Simulation summary

Task: estimate the PBEsol result for GaN: GaN with 1 C, 1 Mg and 1 H added, and 1 Ga and 2 N removed, structure 5ac0a4.
Answer: energy change from the start -0.40 eV

Q: What does PBEsol give for Si: the Si(001) surface with 4 Cl added and 2 Si removed, structure 636f73?
A: The energy change from the start is 0.26 eV.

Q: What does PBEsol give for HfO2: polar orthorhombic HfO2 with 1 N, 1 Zr and 1 H added, and 1 Hf and 1 O removed, structure 19762b?
A: The energy change from the start is -0.34 eV.

Task: estimate the r²SCAN result for SiO2: α-quartz with 1 C and 2 H added, in charge state +2, structure ae474f.
Answer: energy change from the start -0.41 eV

Q: What does PBEsol give for Al2O3: the α-Al2O3(0001) surface with 1 Cl, 1 F and 2 H added, and 1 O removed, structure 3ebed5?
A: The energy change from the start is -0.05 eV.

Task: estimate the PBEsol result for InSe monolayer with 1 extra F and 2 extra O (model 926420).
Answer: energy change from the start -3.35 eV

Q: What does PBEsol give for In2O3: In2O3 with 1 Ga, 1 O and 1 H added, and 1 In removed, in charge state +1, structure 25d553?
A: The energy change from the start is -0.39 eV.

Task: estimate the PBEsol result for InP: InP with 2 C and 2 O added, and 1 In and 1 P removed, in charge state −2, structure e4e832.
Answer: energy change from the start -2.08 eV

Task: estimate the PBEsol result for SiC: 4H-SiC with 2 C and 3 O added, in charge state −1, structure 003beb.
Answer: energy change from the start 0.00 eV

Task: estimate the PBEsol result for TiN: the TiN(001) surface with 1 N, 1 Si and 1 Ti added, structure 2f2491.
Answer: energy change from the start -3.84 eV

Q: What does PBEsol give for ZrO2: monoclinic ZrO2 with 2 N and 3 H added, in charge state +1, structure 16141f?
A: The energy change from the start is -1.72 eV.

Q: What does PBEsol give for Ge: the Ge(001) surface with 3 O and 1 P added, structure 5fb7a3?
A: The energy change from the start is -4.07 eV.

Q: What does PBEsol give for MoS2: monolayer MoS2 with 3 Mo removed, structure 97f025?
A: The energy change from the start is -0.39 eV.

Q: What does PBEsol give for GaAs: GaAs with 2 N and 1 O added, and 1 As removed, in charge state +1, structure 6ebc56?
A: The energy change from the start is 1.48 eV.

Task: estimate the PBEsol result for AlN: AlN with 2 C and 1 H added, structure 9e9402.
Answer: energy change from the start -0.22 eV